| formula | case | functional | remark | result |
|---|---|---|---|---|
| hydroxylated monoclinic HfO₂(001) slab carrying 7.6 bridging OH groups per square nanometer | band of the Hf-Cl stretch of Cl bonded to Hf (the lower in wavenumber of 2 such; one mode per cell) at the reacting site before the step O-H* + O-HfCl3* → (O)2HfCl2* + HCl (earlier: HfCl4 binds at O-H and loses Cl as HCl; one surface proton had also moved), cell area 1.1 nm² | r2SCAN+rVV10 | not checked against measurements; less sure, as it couples to atoms that were held | IR intensity per cell with the field normal to the surface 11 km/mol |
| otherwise clean Ge(001)-(2×1) surface | band of the bend of GeH bonded to three Ge (2 modes per cell) at the reacting site before the step I* + H* → HI(g) (at facing atoms of two dimer rows (Ge-I and Ge-H)), cell area 2.6 nm² | rev-vdW-DF2 | not checked against measurements | IR intensity per cell with the field normal to the surface 0.1 km/mol |
| (101)-oriented alpha-cristobalite SiO₂ with 4.9 Q3 Si-OH surface sites per nm² | band of the antisymmetric Si-Cl stretch of Cl bonded to Si (mixed with the skeletal bend at Si bonded to three Cl and O; 3 modes per cell) at the reacting site after the step Hf-O-H* + SiCl4 → Hf-O-SiCl3* + HCl (earlier: HfCl4 binds at O-H and loses Cl as HCl, then H2O replaces the grafted group's Cl with OH, releasing HCl (three times)), cell area 1.6 nm² | PBEsol | not checked against measurements; another conformer than in r2SCAN+rVV10; a dipole slope is far from the other methods'; the product may have lower forms; rough, from few k-points | per-cell infrared absorption intensity summed over x and y in the surface plane 540 km/mol |
| Ir(111) with 0.25 ML of O in fcc hollows, (2×2) | band of the rock of CH3 bonded to C (mixed with the C-C stretch of CH3 bonded to C; one mode per cell) at the reacting site after the step Ru(EtCp)2 → C14H17Ru* + H* (Ru(EtCp)2 dissociates at a C-H bond of an ethyl's CH3), cell area 1.0 nm² | rev-vdW-DF2 | not checked against measurements; the product may have lower forms | IR intensity per cell with the field normal to the surface 0.2 km/mol |
| amorphous InGaZnO₄ surface with 6.9 OH groups per nm² | band of the Si-O stretch of O bonded to Ga and Si (mixed with the Ga-O stretch of O bonded to Ga and Si; one mode per cell) at the reacting site before the step O-H* + O-SiH3* → (O)2SiH2* + H2 (earlier: SiH3(NiPr2) binds at O-H and loses NiPr2 as HNiPr2), cell area 1.2 nm² | r2SCAN+rVV10 | not checked against measurements; one small patch, and a learned potential made the glass | IR intensity per cell with the field normal to the surface 29 km/mol |
| β-Si3N4(0001) with 6.0 NH2 and 6.0 NH per nm² | band of the rock of CH3 bonded to Si (mixed with the Si-N stretch of NH2 bonded to Si; the highest in wavenumber of 3 such; 3 modes per cell) at the reacting site after the step N-H* + SiMe3Cl → N-SiMe3* + HCl, 1.5 nm² cell | r2SCAN+rVV10 | not checked against measurements; the product may have lower forms | IR intensity per cell with the field normal to the surface 42 km/mol |
| bare Mo(110) | band of the Mo-C stretch of C bonded to three Mo, O and Ru (one mode per cell) at the reacting site after the step Ru(dmbd)(CO)3 → Ru(dmbd)(CO)2* + CO* (dmbd = 2,3-dimethylbutadiene), 1.1 nm² cell | r2SCAN+rVV10 | not checked against measurements; the product may have lower forms | IR intensity per cell with the field normal to the surface 1.4 km/mol |
| dimerized Si(100)-(2×1) slab with one Si–OH and one Si–H bond per dimer (all Si–OH on the same side of the row) | band of the Hf-O stretch of O bonded to Hf and Si (mixed with the motion of the slab's own bonds; Si-O stretch of O bonded to Hf and Si; one mode per cell) at the reacting site after the step O-H* + Hf(NEtMe)4 → O-Hf(NEtMe)3* + HNEtMe, cell area 1.2 nm² | PBEsol | not checked against measurements; the product may have lower forms | IR intensity per cell with the field normal to the surface 6.4 km/mol |
| pristine Ru(0001) slab | band of the antisymmetric deformation of CH3 bonded to O (2 modes per cell) at the reacting site before the step OMe* → O* + CH3* (earlier: OMe is adsorbed alone), cell area 1.0 nm² | PBEsol | not checked against measurements | IR intensity per cell with the field normal to the surface 0.0 km/mol |
| hydroxylated alpha-Al₂O₃ (0001) carrying 15.3 × 10¹⁴ bridging OH/cm² | band of the bend of OH bonded to two Al (the highest in wavenumber of 3 such; one mode per cell) at the reacting site after the step O-H* + O-MoF5* → (O)2MoF4* + HF (earlier: MoF6 binds at O-H and loses F as HF), cell area 1.4 nm² | PBEsol | not checked against measurements; the product may have lower forms; rough, from few k-points | per-cell infrared absorption intensity summed over x and y in the surface plane 51 km/mol |
| hydroxylated (0001) face of wurtzite-phase ZnO with bridging OH at an areal density of 5.6 nm⁻² | band of the bend of OH bonded to Hf and Zn (the higher in wavenumber of 2 such; one mode per cell) at the reacting site after the step O-H* + HfCl4 → O-HfCl3* + HCl, cell area 1.1 nm² | rev-vdW-DF2 | not checked against measurements; the slab has an unscreened polarization field; the product may have lower forms | IR intensity per cell with the field normal to the surface 22 km/mol |